Crystal	Symmetry	Case	Theory	Result
HfCrAs<sub>2</sub>	P-3m1	-1% biaxial strain in the (0001) plane	r2SCAN meta-GGA	electronic DOS in a window of about ±0.4 eV centered on the Fermi energy 0.399 states/eV per atom; largest normal-mode wavenumber at the simulation cell's Brillouin-zone center 250.1 1/cm; largest local spin magnetic moment μ<sub>spin</sub> 3.145 μB; strain energy 2.064 meV atom⁻¹; average in-plane stress (tensile positive) -1.832 GPa
Sc<sub>3</sub>SeS<sub>2</sub>	Cmcm	-	WC	electronic DOS in a window of about ±0.4 eV centered on the Fermi energy 0.660 states/eV per atom
Al<sub>2</sub>MgB<sub>6</sub>	R-3m	-	DFT-LDA	electronic DOS in a window of about ±0.4 eV centered on the Fermi energy 0.101 states/eV per atom; Hill-averaged shear modulus G<sub>H</sub> 139.4 GPa; Young's modulus (Voigt–Reuss–Hill average) 336.6 GPa; largest normal-mode wavenumber at the simulation cell's Brillouin-zone center 968.9 1/cm; mixing energy relative to AlB<sub>2</sub> and MgB<sub>2</sub> in the P6/mmm structure -38.24 meV atom⁻¹; VRH Poisson's ratio 0.207
WGe<sub>5</sub>C<sub>6</sub>	C222	at 6 GPa	HSEsol	electronic DOS in a window of about ±0.4 eV centered on the Fermi energy 0.264 states/eV per atom
MoCo3	Pm-3m	-	DFT-LDA	electronic DOS in a window of about ±0.4 eV centered on the Fermi energy 0.988 states/eV per atom; spin polarization near the Fermi level -4.16 %; largest local spin magnetic moment μ<sub>spin</sub> 0.265 μB
HfTiSnPtSe8	P2/m	-	rVV10	electronic DOS in a window of about ±0.4 eV centered on the Fermi energy 0.339 states/eV per atom; Hill-averaged shear modulus G<sub>H</sub> 16.64 GPa; Young's modulus (Voigt–Reuss–Hill average) 43.57 GPa; largest normal-mode wavenumber at the simulation cell's Brillouin-zone center 259.2 1/cm; VRH Poisson's ratio 0.309
Pd<sub>3</sub>ZrSc<sub>2</sub>	Immm	-	DFT-LDA	electronic DOS in a window of about ±0.4 eV centered on the Fermi energy 0.644 states/eV per atom
fcc titanium	-	-	PBEsol+SOC	electronic DOS in a window of about ±0.4 eV centered on the Fermi energy 1.605 states/eV per atom
Pd<sub>2</sub>NiNa<sub>2</sub>	C2/m	-	HISS	electronic DOS in a window of about ±0.4 eV centered on the Fermi energy 0.188 states/eV per atom; spin polarization near the Fermi level -3.15 %; largest local spin magnetic moment μ<sub>spin</sub> 0.999 μB
ZnNiAs	F-43m	-	HSEsol	electronic DOS in a window of about ±0.4 eV centered on the Fermi energy 0.320 states/eV per atom
CaTl2Te4	Cccm	-	DFT-LDA	electronic DOS in a window of about ±0.4 eV centered on the Fermi energy 0.265 states/eV per atom
Al<sub>3</sub>Cu<sub>6</sub>Mo<sub>2</sub>Ta	Cmmm	-	rev-vdW-DF2	electronic DOS in a window of about ±0.4 eV centered on the Fermi energy 0.374 states/eV per atom
Ti3Fe2Zn	P4/mmm	-	DFT (PBEsol)	electronic DOS in a window of about ±0.4 eV centered on the Fermi energy 0.645 states/eV per atom
ZnLaP	Cmcm	-	DFT (PBEsol)	electronic DOS in a window of about ±0.4 eV centered on the Fermi energy 0.376 states/eV per atom; largest normal-mode wavenumber at the simulation cell's Brillouin-zone center 340.7 1/cm
WCrMo<sub>4</sub>Ta<sub>2</sub>N<sub>4</sub>	I4mm	-	DFT-LDA	electronic DOS in a window of about ±0.4 eV centered on the Fermi energy 0.398 states/eV per atom; spin polarization near the Fermi level 23.35 %; largest local spin magnetic moment μ<sub>spin</sub> 2.226 μB
Li<sub>2</sub>Au<sub>2</sub>YCa	Cm	-	OFR2	electronic DOS in a window of about ±0.4 eV centered on the Fermi energy 0.606 states/eV per atom; mixing energy relative to CaAuLi and YAuLi in the Imm2 structure -6.135 meV atom⁻¹